Calculated properties

GaN (P6₃mc), primary N recoil, hexagonal wurtzite lattice, struck atom bound to 4 gallium atoms, cell of 192 atoms at 0 K, knocked towards one of them at roughly 3° to the bond line, 3° from heading straight for a bonded atom and 71° from the hexagonal axis, initial line of flight missing the gallium atom 1.9 Å ahead by 0.1 Å by r²SCAN molecular dynamics (remark: not checked against measurements; from the kinematics of one head-on collision with a free atom) => kinematic threshold energy Eth of incident Xe ions for any lasting lattice damage 81.5 eV, electron beam energy threshold for any lasting displacement damage 157 keV